Computed values

With HSE06 on r2SCAN geometries, we obtain for an O atom (bonded to 3 Ga; to 4 Ga without the defect; 3.03 Å from the defect) at an O vacancy (charge +2; the missing O was bonded to 3 Ga; nearest metals Ga at 2.1 Å, Ga at 2.5 Å, Ga at 2.8 Å, Ga at 3.1 Å and Ga at 3.2 Å) in amorphous In-Ga-O with In:Ga = 1:5 (remark: such values missed their lab check; a learned potential made the glass) a quadrupole coupling C_Q of ¹⁷O of 3.96 MHz.
With HSE06 on r2SCAN geometries, we obtain for an O atom (bonded to 2 In and 2 Ga; 3.70 Å from the defect) at interstitial H (charge -1; as H on metal; nearest metals In at 1.8 Å, In at 1.9 Å, Zn at 3.0 Å, In at 3.2 Å and Ga at 3.2 Å) in amorphous In-Ga-Zn oxide (In:Ga:Zn = 3:2:1) (remark: such values missed their lab check; a learned potential made the glass; usually not the lowest form at this charge; includes a lasting rearrangement of the glass; the sign means little, as η is near 1) a quadrupole coupling C_Q of ¹⁷O of 2.66 MHz.
Calculations on an O atom (bonded to 4 In at 2.15 to 2.32 Å) in amorphous In-Zn-O with In:Zn = 5:1 (sample 6, generated by quenching, no defect introduced) with HSE06 on r2SCAN geometries (remark: such values missed their lab check; a learned potential made the glass) yield a quadrupole coupling C_Q of ¹⁷O of 1.83 MHz.
Calculations on an O atom (bonded to 2 Ga and 1 Zn; 3.99 Å from the defect) at interstitial H (charge -1; as a hydroxyl; nearest metals Ga at 2.4 Å, Zn at 2.6 Å, Zn at 2.7 Å, Zn at 3.1 Å and Ga at 3.2 Å) in amorphous Ga-Zn oxide (Ga:Zn = 2:1) with LAK on r2SCAN geometries (remark: such values missed their lab check; a learned potential made the glass; metals trap two of the electrons) yield a quadrupole coupling C_Q of ¹⁷O of 4.27 MHz.